Calculated properties

With RPBE, we obtain for Si• with Ge, O and Si back bonds near the interface of HfO₂/SiO₂ on Si₀.₇₅Ge₀.₂₅(001) coherently strained to Si (0.6 Å into the Si0.75Ge0.25 from interface 1, the upper (001) face of Si0.75Ge0.25 against SiO2, total charge 0, reaction: Si-H + H2S → Si-SH + H2) (remark: one path at one site in one model; an end point may not be fully relaxed; the reactants have a lower arrangement; not checked against measurements) a forward activation energy of 3.63 eV.
Calculations on the (Zr_Hf–C_O) defect complex in o-hafnium oxide [Pca2₁] (charge +1, spin 1/2, on the O site with 4 Hf at a mean 2.18 Å, about C1 symmetry, nucleus: O with 3 Hf at 2.04 to 2.15 Å, 2.72 Å from the atom with the most spin) with HSE06 (remark: the electron may be partly the host's own) yield a ¹⁷O Fermi contact term of -10.3 MHz, an electron–nuclear dipolar coupling constant T for ¹⁷O (A∥ = A_iso + 2T) of -5.43 MHz, a CQ(¹⁷O) of 1.67 MHz, an asymmetry parameter η of 0.27, an integrated spin magnetization in the atom's Voronoi volume of 0.036 electrons and a s-projected spin magnetization within the atom's PAW sphere of 0.001 electrons.